Calculated properties

- amorphous In-Ga-Zn oxide (In:Ga:Zn = 4:2:3), O atom (bonded to 1 In, 1 Ga and 2 Zn; 3.08 Å from the defect) at interstitial H (charge -1; as a hydroxyl; nearest metals Ga at 2.4 Å, Zn at 2.6 Å, Zn at 2.8 Å, In at 2.9 Å and Ga at 3.0 Å): r2SCAN meta-GGA (remark: not checked against measurements; a learned potential made the glass; metals trap two of the electrons, and in HSE06 such forms are almost never as stable as charge +1; without the cell's charged background, about 0.2 eV higher per unit of positive charge; with the core hole its sign may differ) initial-state O 1s binding-energy shift (relative to its element's mean in the defect-free film) -0.05 eV, initial-state O 1s binding-energy shift (relative to the same atom without the defect) 0.08 eV
- a-InGaZnO4 obtained at a quenching rate of 3 K ps⁻¹, O atom (bonded to 1 In, 2 Ga and 1 Zn; 3.23 Å from the defect) at interstitial H (charge +1; as a hydroxyl; nearest metals In at 2.3 Å, Zn at 2.4 Å, Zn at 2.4 Å, Ga at 2.7 Å and In at 2.8 Å): r2SCAN meta-GGA (remark: not checked against measurements; a learned potential made the glass; includes a lasting rearrangement of the glass; without the cell's charged background, about 0.2 eV higher per unit of positive charge; with the core hole its sign may differ) initial-state O 1s binding-energy shift (relative to its element's mean in the defect-free film) 0.06 eV, initial-state O 1s binding-energy shift (relative to the same atom without the defect) 0.13 eV
- amorphous In2O3, O atom (bonded to 4 In; to 3 In without the defect; 3.08 Å from the defect) at an O vacancy (charge 0; the missing O was bonded to 4 In; nearest metals In at 1.6 Å, In at 1.8 Å, In at 2.2 Å, In at 2.5 Å and In at 3.6 Å): r2SCAN meta-GGA (remark: not checked against measurements; a learned potential made the glass; with the core hole its sign may differ) initial-state O 1s binding-energy shift (relative to its element's mean in the defect-free film) -0.04 eV, initial-state O 1s binding-energy shift (relative to the same atom without the defect) 0.15 eV
- In-Ga-Zn oxide (amorphous, 1:1:2 metal atomic ratio), O atom (bonded to 1 Ga and 2 Zn; 2.00 Å from the defect) at an O vacancy holding two H (charge +2; as one H on metal and a hydroxyl; the missing O was bonded to 3 In and 1 Zn; nearest metals Zn at 1.9 Å, In at 2.0 Å, In at 2.3 Å, In at 2.9 Å and Zn at 3.7 Å): r2SCAN meta-GGA (remark: not checked against measurements; a learned potential made the glass; without the cell's charged background, about 0.2 eV higher per unit of positive charge; with the core hole its sign may differ) initial-state O 1s binding-energy shift (relative to its element's mean in the defect-free film) 0.20 eV, initial-state O 1s binding-energy shift (relative to the same atom without the defect) 0.32 eV
- amorphous In-Zn-O with In:Zn = 2:1, O atom (bonded to 2 In and 1 Zn; to 2 In and 2 Zn without the defect; 2.41 Å from the defect) at an O vacancy (charge +2; the missing O was bonded to 3 In and 1 Zn; nearest metals In at 2.1 Å, In at 2.2 Å, Zn at 2.3 Å, In at 2.7 Å and Zn at 3.2 Å): r2SCAN meta-GGA (remark: not checked against measurements; a learned potential made the glass; includes a lasting rearrangement of the glass; without the cell's charged background, about 0.2 eV higher per unit of positive charge; with the core hole its sign may differ) initial-state O 1s binding-energy shift (relative to its element's mean in the defect-free film) 0.05 eV, initial-state O 1s binding-energy shift (relative to the same atom without the defect) 0.20 eV
- amorphous In-Ga-Zn oxide (In:Ga:Zn = 2:1:1), O atom (bonded to 3 In and 1 Zn; 2.71 Å from the defect) at interstitial H (charge -1; as a hydroxyl; nearest metals In at 2.6 Å, Zn at 2.6 Å, In at 2.6 Å, In at 2.6 Å and Zn at 2.7 Å): r2SCAN meta-GGA (remark: not checked against measurements; a learned potential made the glass; it may ionize in a larger cell; metals trap two of the electrons, and in HSE06 such forms are almost never as stable as charge +1; without the cell's charged background, about 0.2 eV higher per unit of positive charge; with the core hole its sign may differ) initial-state O 1s binding-energy shift (relative to its element's mean in the defect-free film) -0.12 eV, initial-state O 1s binding-energy shift (relative to the same atom without the defect) -0.03 eV
- In-Ga-Zn oxide (amorphous, 1:3:6 metal atomic ratio), O atom (neighbours Ga at 1.84 Å (which has 4 O), Ga at 1.96 Å (3 O), Zn at 2.08 Å (4 O), Zn at 2.14 Å (5 O); 3.02 Å from the defect) at an O vacancy holding two H (charge 0; as two H on metals; the missing O was bonded to 1 Ga and 3 Zn; nearest metals Zn at 2.0 Å, Zn at 2.1 Å, Ga at 2.6 Å, Zn at 2.8 Å and Zn at 3.3 Å): r2SCAN meta-GGA (remark: not checked against measurements; a learned potential made the glass; with the core hole its sign may differ) initial-state O 1s binding-energy shift (relative to its element's mean in the defect-free film) 0.59 eV, initial-state O 1s binding-energy shift (relative to the same atom without the defect) 0.86 eV
- In-Ga-Zn oxide (amorphous, 1:3:2 metal atomic ratio), O atom (neighbours Ga at 1.87 Å (which has 4 O), Zn at 2.00 Å (5 O), In at 2.12 Å (5 O)), non-defective cell, melt-quench realization 1: r2SCAN meta-GGA (remark: not checked against measurements; a learned potential made the glass) initial-state O 1s binding-energy shift (relative to its element's mean in the defect-free film) 0.06 eV
- amorphous In-Ga-Zn oxide (In:Ga:Zn = 2:1:2), O atom (bonded to 2 Ga and 1 Zn; 3.65 Å from the defect) at an O vacancy holding one H (charge +1; as H on metal; the missing O was bonded to 1 In, 1 Ga and 1 Zn; nearest metals Ga at 1.8 Å, Zn at 1.9 Å, In at 2.2 Å, In at 3.5 Å and Ga at 3.5 Å): r2SCAN meta-GGA (remark: not checked against measurements; a learned potential made the glass; without the cell's charged background, about 0.2 eV higher per unit of positive charge; with the core hole its sign may differ) initial-state O 1s binding-energy shift (relative to its element's mean in the defect-free film) 0.20 eV, initial-state O 1s binding-energy shift (relative to the same atom without the defect) 0.03 eV